Computed values

ZrTiO4 (space group Cmmm), -0.8% biaxial strain in the (100) plane by LDA => strain energy per atom 2.598 meV/atom, average in-plane stress (tensile positive) -4.710 GPa